First-principles data

DFT (LDA) gives the neutral S vacancy (site 1 of 2) in Hf<sub>2</sub>S<sub>2</sub>SeTe (Pm, monoclinic) (supercell size: 24 atoms) a density of states within about 0.4 eV of the Fermi level of 0.369 states/eV per atom.
DFT-PBEsol gives Si3CGe2 (P3m1) a density of states within about 0.4 eV of the Fermi level of 0.141 states/eV per atom.